At the transition-state theory on r2SCAN+rVV10 (no better than guessing on published processes) level, the initial uptake of MoCl5 after the inhibitor 3-hexyne (100 Pa; a layer with a one-molecule gap in each cell wherever it stays) on clean molybdenum (110) versus OH-terminated amorphous HfO₂ (6.7 OH/nm²) (under 10 Pa of precursor) (remark: this method missed its lab check on sticking probabilities; first steps on ideal surfaces, not a film's selectivity; one patch of a glass that a learned potential made; this approach missed its lab check on selectivity; uptake on HfO2 may be too high; uptake on Mo(110) may be too high) shows a log10 of the ratio of the uptake rate on Mo(110) to that on HfO₂ at 250 °C of 0.0, a log10 of the ratio of the uptake rate on Mo(110) to that on HfO₂ at 400 °C of 0.0 and a log10 of the ratio of the uptake rate on Mo(110) to that on HfO₂ at 550 °C of 0.0.